Calculated properties

HSE06 run on KAlH4 (Pnma) finished: computed bandgap energy = 6.15 eV
HSE06 run on ScTa3S6 (R32) finished: computed bandgap energy = 0.75 eV
r2SCAN run on AgAlSe2 (P212121) finished: computed bandgap energy = 1.97 eV; vs measured: AgAlSe2 (chalcopyrite, I-42d): band gap 2.55 eV
HSE06+D3 run on InGe2Se (P-3m1) finished: computed bandgap energy = 0.85 eV
HSE06 run on Al2Nb6O11 (P-3m1) finished: computed bandgap energy = 1.75 eV
HSE06 run on γ-SeO2 (Pmc21) finished: computed bandgap energy = 5.12 eV
HSE06 run on rhombohedral PbNb2O6 (R3m) finished: computed bandgap energy = 4.02 eV
HSE06 run on Sc2OSe2 (C2/m) finished: computed bandgap energy = 1.26 eV
HSE06 run on Mg2HgTe3 (I-4m2) finished: computed bandgap energy = 1.87 eV
r2SCAN+rVV10 run on InGaAs2 (I-42d) finished: computed bandgap energy = 0.52 eV; vs measured: Ga0.5In0.5As (alloy): band gap 0.8 eV (polycrystal, 100 K, direct, n = 5e16 to 2.5e18 cm-3, photoconductivity)
HSE06 run on Y2MgZrS6 (P21/c) finished: computed bandgap energy = 2.44 eV
DD-RSH-CAM with spin-orbit coupling run on Li5MgZnAs3 (Cm) finished: computed bandgap energy = 1.88 eV